Simulation summary

ordered Hf$_{0.5}$Ti$_{0.5}$Pt$_{3}$ in P6$_{3}$/mmc, hexagonal / DFT-r2SCAN / density: 18.62 g/cm³ / energy above competing phases: 10 meV/atom / cohesive energy: 6.66 eV/atom / states at Fermi level: 0.13 per eV per atom
NiSO4 in Cmcm, (112) surface, another cut / DFT-r2SCAN / surface energy: 0.71 J/m2
monoclinic BiIr2SbSe2 in P21 / DFT-r2SCAN / magnetic moment: 0.00 μB/atom
Na$_{2}$BiSbS$_{4}$ in P$\bar{1}$, triclinic / DFT-r2SCAN / magnetic moment: 0.00 μB/atom
ordered RbBr$_{0.5}$Cl$_{2.5}$ in Pmc2$_{1}$, orthorhombic / r²SCAN+rVV10 / formation energy: -1.30 eV/atom
ilmenite-type NiMnO$_{3}$, temperature: 300 / r²SCAN+U / share of the heat-carrying phonons' scattering that is by four-phonon collisions at 300 K by the Boltzmann equation in r2SCAN+U: 4.0 % / free path beyond which half of the heat is carried at 300 K by the Boltzmann equation in r2SCAN+U: 96.7 nm
TiNb2Al in Ama2 / DFT-r2SCAN / formation energy: -0.23 eV/atom
TmAgGeTe$_{3}$ in P3m1, trigonal / r²SCAN+rVV10 / volume: 27.8 Å³/atom